According to DFT-r2SCAN, Co4Ge (No. 87) has a formation energy of 0.04 eV per atom.
According to r2SCAN+U, Cr(BF4)F2 (C2/m) has a formation energy of -3.01 eV per atom.
According to DFT-r2SCAN, Cu8PdNi3Mn4 (No. 123) has a formation energy of -0.11 eV per atom.
According to r2SCAN+U+rVV10, monoclinic vanadium(IV) oxide (No. 14) has a formation energy of -2.46 eV per atom. In experiments on it, the formation enthalpy is -341.1 kcal/mol for V2O4 (α, 298 K).
According to r2SCAN+rVV10, Co2La2S5 (No. 36) has a formation energy of -1.57 eV per atom.
According to DFT-r2SCAN, FeCoNiCuSr2N4 (No. 3) has a formation energy of -0.36 eV per atom.
According to DFT-r2SCAN, lanthanum monofluoride (No. 164) has a formation energy of -2.96 eV per atom.
According to r2SCAN+rVV10, Zr2S5 (No. 12) has a formation energy of -1.58 eV per atom.
According to r2SCAN+U, ScFeZn2O5 (No. 12) has a formation energy of -2.31 eV per atom.
At the r2SCAN+rVV10 level, Y2LaP3 (No. 164) shows a formation energy of -1.85 eV per atom.
At the r2SCAN+U level, Be3CuO4 (No. 121) shows a formation energy of -2.32 eV per atom.
According to DFT-PBEsol, Al4CrC4 (No. 11) has a formation energy of 0.09 eV per atom.